crystal & space group & case & theory & remark & result \\
\hline
monoclinic HfO₂ & P2₁/c & mercury dopant on a hafnium site (Hg(Hf)), overall spin moment 1 μB when the defect charge is -1, 0 μB when it is -2 & r2SCAN + one-dimensional multiphonon theory with HSE06 coupling & the host also self-traps holes; from an extrapolated curve; other routes probably dominate; near or past the s-wave limit, so it only shows fast capture; depends on where the coupling is taken; such values missed their lab check badly, and real capture can be far faster & direct multiphonon capture cross-section at 300 K (hole capture at charge -2) 3.6e-14 cm² \\
c-Si & - & hydrogen at an interstitial site adjacent to oxygen at an interstitial site (Hᵢ–Oᵢ), overall spin moment 0 μB when the defect charge is +1, 1 μB when it is 0 & r2SCAN + one-dimensional multiphonon theory with HSE06 coupling & one charge is never the lowest (negative U); from an extrapolated curve; other routes probably dominate; near or past the s-wave limit, so it only shows fast capture; such values missed their lab check badly, and real capture can be far faster & direct multiphonon capture cross-section at 300 K (electron capture at charge +1) 1.3e-13 cm² \\
zinc-blende SiGe & F-43m & Pd on Si's site, an ordered alloy, net spin 0 μB at charge 0 and 1 μB at charge -1 & DD-r2SCAN + one-dimensional multiphonon theory with HSE06 coupling & the same atoms are lower as another defect; the spin is unsure; the carrier changes its orbital on the way; from an extrapolated curve; such values missed their lab check badly, and real capture can be far faster & direct multiphonon capture cross-section at 300 K (electron capture at charge 0) 1.6e-19 cm² \\
alpha-quartz SiO₂ & P3₂21 & phosphorus dopant on a silicon site (P(Si)), μ_tot(q = 0) = 1 μB, μ_tot(q = -1) = 0 μB, q = -1 in a metastable atomic configuration & HSE06 + one-dimensional multiphonon theory & one charge is never the lowest (negative U); from an extrapolated curve; such values missed their lab check badly, and real capture can be far faster & direct multiphonon capture cross-section at 300 K (electron capture at charge 0) 6.8e-14 cm²; direct multiphonon capture cross-section at 150 K (electron capture at charge 0) 1e-13 cm²; direct multiphonon capture cross-section at 450 K (electron capture at charge 0) 5e-14 cm²; direct multiphonon capture coefficient at 300 K (electron capture at charge 0) 1.1e-06 cm³/s; activation energy of the capture cross-section near 300 K (electron capture at charge 0) -0.02 eV \\
corundum (Al₂O₃) & - & iridium at an interstitial site (Irᵢ), μ_tot(q = 0) = 1 μB, μ_tot(q = -1) = 0 μB, q = 0 in a metastable atomic configuration & DD-r2SCAN + one-dimensional multiphonon theory with HSE06 coupling & one charge is never the lowest (negative U); such values missed their lab check badly, and real capture can be far faster & direct multiphonon capture cross-section at 300 K (electron capture at charge 0) 7.2e-24 cm² \\
3C-SiC & F-43m & Ni on Si's site, net spin 1 μB at charge +1 and 2 μB at charge 0 & HSE06 + one-dimensional multiphonon theory & from an extrapolated curve; other routes probably dominate; such values missed their lab check badly, and real capture can be far faster & direct multiphonon capture cross-section at 300 K (electron capture at charge +1) 5.1e-23 cm²; direct multiphonon capture cross-section at 150 K (electron capture at charge +1) 3.8e-23 cm²; direct multiphonon capture cross-section at 450 K (electron capture at charge +1) 1.4e-22 cm²; direct multiphonon capture coefficient at 300 K (electron capture at charge +1) 1.1e-15 cm³/s; activation energy of the capture cross-section near 300 K (electron capture at charge +1) 0.04 eV \\
α-GaN & - & gallium interstitial (Gaᵢ), overall spin moment 1 μB when the defect charge is +2, 0 μB when it is +1 & DD-r2SCAN + one-dimensional multiphonon theory with HSE06 coupling & one vibration describes it poorly; near or past the s-wave limit, so it only shows fast capture; such values missed their lab check badly, and real capture can be far faster & direct multiphonon capture cross-section at 300 K (electron capture at charge +2) 1.4e-13 cm² \\
zinc-blende GaP & F-43m & O on P's site next to Zn on Ga's site, net spin 1 μB at charge -1 and 0 μB at charge -2 & DD-r2SCAN + one-dimensional multiphonon theory with HSE06 coupling & one charge is never the lowest (negative U); the pair isn't bound at some charges; one vibration describes it poorly; depends on where the coupling is taken; such values missed their lab check badly, and real capture can be far faster & direct multiphonon capture cross-section at 300 K (electron capture at charge -1) 4.1e-15 cm² \\